Calculated properties

Formula & Case & Functional & Remark & Result \\
\hline
glassy In$_2$O$_3$ & In atom (bonded to 5 O; 2.74 Å from the defect) at interstitial H (charge -1; as a hydroxyl; nearest metals In at 2.3 Å, In at 2.7 Å, In at 2.7 Å, In at 2.8 Å and In at 3.1 Å) & HSE06 on r2SCAN geometries & such values missed their lab check, which had only other elements; a learned potential made the glass; it may ionize in a larger cell; metals trap two of the electrons, and in HSE06 such forms are almost never as stable as charge +1; includes a lasting rearrangement of the glass & ¹¹⁵In NMR quadrupolar coupling parameter C_Q 183 MHz \\
O diffusion along the Σ11 (332)[1-10] symmetric tilt grain boundary in bcc Mo & - & r2SCAN & this method missed its lab check & sum of migration energy along [1$\bar{1}$0] and any defect formation energy 1.91 eV; sum of migration energy along [11$\bar{3}$] and any defect formation energy 1.29 eV \\
near-interface N_Si in SiO$_2$/4H-SiC (polar faces) & 0.6 Å into the 4H-SiC from interface 2, the C face, (000-1), of 4H-SiC against SiO2, at a site bonded to 4 C & HSE06 & one site in one model; one charge is only metastable; includes a wider rearrangement of the stack; this method missed its lab check; includes rebonding & ε$_{vert}$(-2 → -1) − E$_{VBM}$ of 4H-SiC 3.00 eV; E$_{relax}$ after vertical transition (-2 → -1) 1.35 eV; ΔQ = (Σ m$_i$ ΔR_i²)^½ between charge states -1 and -2 3.5 amu^½ Å \\
c-elemental silicon & nitrogen–germanium defect pair (N$_{i}$–Ge$_{Si}$), net spin 0 μB at charge +1 and 1 μB at charge 0 & r2SCAN & other motions may carry the capture; such barriers missed their lab check, and real ones can be far lower & Marcus electron-capture barrier, q = +1 0.32 eV \\